DFT results

Formula, Symmetry, Method, Mean radius of the first coordination shell around the palladium site [Å]
Bi2 Pd2 Sb1 Sn1, Cm, GGA-PBEsol, 2.859
Cu1 La2 Pd2, C2/m, r2SCAN meta-GGA, 3.063